DFT results

Pb3Au2Zn2P4 (P-3m1), [11-20], [0001] shear strain component = +3.6% by rSCAN => computed band gap 0.00 eV
Co2Pd3Pt4 (C2/m) by PBEsol+DMFT => computed band gap 0.00 eV
K2NiF4-type Ca2GeO4 (I4/mmm), +1.5% uniaxial deformation along [110] by LC-ωPBE => computed band gap 10.57 eV
AgInSeS (R3m) by v2-sregTM => computed band gap 0.18 eV
hcp Ar (P63/mmc) by HSE06+D3 => computed band gap 10.20 eV [expt.: Ar (solid): band gap 14.15 eV (20 K, from exciton series limit, vacuum ultraviolet reflectance)]
Bi2ScS4Cl (C2/m) by DSH => computed band gap 2.67 eV
CaC2-III by HSE06 => computed band gap 3.60 eV
AgZn5 (Cmmm) by PBEsol => computed band gap 0.00 eV
Rb2InGaAs2O (Cm) by r²SCAN => computed band gap 1.35 eV
Co4As4Te3Se (R3), same cell size and shape as Ir4As4Te3Se by B3PW91 => computed band gap 1.35 eV
CsMnFeO6 (P-31c) by HSE06 (remark: not the ground state) => computed band gap 0.57 eV
YInPb2O7 (Imma), same cell size and shape as YInRu2O7 by r2SCAN-L => computed band gap 1.14 eV
ilmenite-type CuVO3 (R-3) by HSE06 => computed band gap 1.69 eV
MgCd3S4 (R3m) by PBEsol => computed band gap 1.34 eV
Li6UO6 (R-3m), (0001) biaxial strain, ε = +1% by DSH => computed band gap 6.49 eV
TaGaO2 (R-3m), same cell size and shape as VGaO2 by HSE06 => computed band gap 0.00 eV